First-principles data

scalar-relativistic LDA run on isolated neutral N–P diatomic system, pair energy minus the sum of the isolated-atom energies, lowest state found (remark: not checked against measurements) finished: two-body interaction energy at 0.1 Å separation = 7969.1 eV, two-body interaction energy at 0.125 Å separation = 5598.6 eV, two-body interaction energy at 0.15 Å separation = 4142.4 eV, two-body interaction energy at 0.2 Å separation = 2506.6 eV, two-body interaction energy at 0.25 Å separation = 1623.8 eV, two-body interaction energy at 0.3 Å separation = 1086.8 eV
scalar-relativistic r2SCAN run on isolated neutral C–Ti diatomic system, pair energy minus the sum of the isolated-atom energies, lowest state found (remark: not checked against measurements) finished: two-body interaction energy at 0.1 Å separation = 9692.8 eV, two-body interaction energy at 0.125 Å separation = 6803.9 eV, two-body interaction energy at 0.15 Å separation = 5015.4 eV, two-body interaction energy at 0.2 Å separation = 2952.7 eV, two-body interaction energy at 0.25 Å separation = 1850.2 eV, two-body interaction energy at 0.3 Å separation = 1219.6 eV
scalar-relativistic Hartree-Fock run on isolated neutral Cr–Ag diatomic system, pair energy minus the sum of the isolated-atom energies, lowest state found (remark: not checked against measurements) finished: two-body interaction energy at 0.6 Å separation = 1021.9 eV, two-body interaction energy at 0.7 Å separation = 567.6 eV, two-body interaction energy at 0.8 Å separation = 332.9 eV, two-body interaction energy at 0.9 Å separation = 205.5 eV, two-body interaction energy at 1 Å separation = 131.7 eV, two-body interaction energy at 1.1 Å separation = 86.91 eV
scalar-relativistic r2SCAN run on isolated neutral Zn–Re diatomic system, pair energy minus the sum of the isolated-atom energies, lowest state found (remark: not checked against measurements) finished: two-body interaction energy at 0.35 Å separation = 7874.8 eV, two-body interaction energy at 0.4 Å separation = 5319.8 eV, two-body interaction energy at 0.45 Å separation = 3726.1 eV, two-body interaction energy at 0.5 Å separation = 2677.1 eV, two-body interaction energy at 0.6 Å separation = 1421.2 eV, two-body interaction energy at 0.7 Å separation = 771.3 eV
scalar-relativistic MP2 run on isolated neutral Ti–Mo diatomic system, pair energy minus the sum of the isolated-atom energies, lowest state found (remark: not checked against measurements) finished: two-body interaction energy at 0.35 Å separation = 4305.4 eV, two-body interaction energy at 0.4 Å separation = 2982.1 eV, two-body interaction energy at 0.45 Å separation = 2140.3 eV, two-body interaction energy at 0.5 Å separation = 1572.8 eV, two-body interaction energy at 0.6 Å separation = 895.0 eV, two-body interaction energy at 0.7 Å separation = 523.0 eV
scalar-relativistic LDA run on isolated neutral Ge–Rh diatomic system, pair energy minus the sum of the isolated-atom energies, lowest state found (remark: not checked against measurements) finished: two-body interaction energy at 0.7 Å separation = 647.4 eV, two-body interaction energy at 0.8 Å separation = 392.6 eV, two-body interaction energy at 0.9 Å separation = 244.6 eV, two-body interaction energy at 1 Å separation = 153.0 eV, two-body interaction energy at 1.1 Å separation = 94.17 eV, two-body interaction energy at 1.2 Å separation = 56.19 eV
scalar-relativistic ωB97M-V run on isolated neutral Mo–Ta diatomic system, pair energy minus the sum of the isolated-atom energies, lowest state found (remark: not checked against measurements) finished: two-body interaction energy at 0.8 Å separation = 604.1 eV, two-body interaction energy at 0.9 Å separation = 356.2 eV, two-body interaction energy at 1 Å separation = 211.2 eV
scalar-relativistic PBE0 run on isolated neutral Ti–Br diatomic system, pair energy minus the sum of the isolated-atom energies, lowest state found (remark: not checked against measurements) finished: two-body interaction energy at 1.2 Å separation = 51.45 eV, two-body interaction energy at 1.3 Å separation = 33.37 eV, two-body interaction energy at 1.4 Å separation = 20.92 eV, two-body interaction energy at 1.5 Å separation = 12.50 eV, two-body interaction energy at 1.6 Å separation = 6.764 eV, two-body interaction energy at 1.8 Å separation = 0.288 eV